Computed values

## HgAg2GeS3Se(010) surface (space group No. 8), 11.9 Å film
HISS+SOC results
calculated lowest direct bandgap: 2.250 eV

## Hg2PdTl2Cl8 (space group No. 12)
PBEsol+DMFT results
max. long-lived d moment (PM state): 0.018 μ_B
largest instantaneous d-shell magnetic moment: 0.807 μ_B